DFT results

reduced-density amorphous InGaZnO4 (ρ = 5.24 g cm⁻³), In atom (neighbours O at 2.06, 2.07, 2.09 and 2.36 Å; H at 1.78 Å; nearest metal Zn at 2.97 Å; 1.78 Å from the defect) at an O vacancy holding two H (charge 0; as two H on metals; the missing O was bonded to 2 In and 2 Zn; nearest metals In at 1.9 Å, In at 2.2 Å, Zn at 2.3 Å, Zn at 2.3 Å and Ga at 3.4 Å) by r2SCAN meta-GGA (remark: such values missed their lab check, which had only other elements; a learned potential made the glass) → quadrupole coupling C_Q of ¹¹⁵In -244 MHz, field-gradient asymmetry η 0.33